With r²SCAN, we obtain for the half-Heusler TaCoSn (311) surface (terminated by a half layer of Sn over Co, from the bulk band edges) an electron affinity (EA) of 3.79 eV. With r²SCAN+rVV10 with HSE06 band edges, we obtain for vanadium replacing Ni in O1-nickel dioxide (space group #164) (Δμ from equilibrium with the host's decomposition products) (remark: further charges may be stable) a defect formation enthalpy with the Fermi energy at midgap of 1.46 eV. With r²SCAN+rVV10, we obtain for monoclinic InSnTe3 (space group #12) a calculated band-gap energy (incl. SOC) of 0.00 eV. Calculations on the tetragonal NdMn2Si2 (101) surface (space group #139) (terminated by a half layer of Nd over Mn) with r²SCAN yield an out-of-plane displacement of outer neodymium atoms (positive away from the slab centre) of -0.24 angstrom. Calculations on the (01-15) surface of SrNi2(AsO4)2 (space group R-3) (ending in O over 2 O) with r²SCAN+U yield an atom-projected moment m of the Ni atoms closest to the surface of 1.64 μB. Calculations on a S_Zn center in tetragonal Zn2OS (space group #122) (at the allowed chemical potentials that minimize its formation energy) with r²SCAN with HSE06 band edges (remark: further charges may be stable) yield a defect formation enthalpy with the Fermi energy at midgap of 3.23 eV. Calculations on the (0001) surface of RhPb (space group P6/mmm) (ending in half a plane of Pb over Rh3Pb) with r²SCAN yield a mean tensile surface stress (τ11 + τ22)/2 of 1.9 N/m. With r²SCAN, we obtain for the cubic TaCr2 (100) surface (space group #227) (terminated by Ta over 2 Cr) a work function Φ of 4.00 eV. With r²SCAN+rVV10, we obtain for monoclinic Ga2Sn3Cl8 (space group #12) an E_hull of 131 meV/atom, a cohesive energy (E_coh) of 3.09 eV per atom, a mass density of 3.34 g/cm³ and a DFT+SOC formation energy of -1.006 eV per atom. With r²SCAN, we obtain for the orthorhombic TiCuGe (001) surface (space group #62) (terminated by Ge over Ti) a work function Φ of 4.07 eV. With r²SCAN+rVV10 with HSE06 band edges, we obtain for Sb vacancy in CdInSbTe (space group R3m) (remark: further charges may be stable) a ZPL energy for hole capture by the 0 charge state of 0.60 eV, a structural relaxation energy after a defect of charge 0 captures a hole of 0.55 eV, an average phonon energy for hole capture in charge state 0 of 5 meV, a HR factor S, lower limit (h⁺ capture, charge state 0) of 116.8 and a classical nonradiative hole-trapping barrier (defect charge 0 before capture) of 0.00 eV. With HSE06, we obtain for Cd on In's site next to a vacancy of P in zinc-blende InP (space group F-43m) (remark: shallow levels aren't counted) a max. stable charge state of 2 e and a minimum stable charge of 0 e.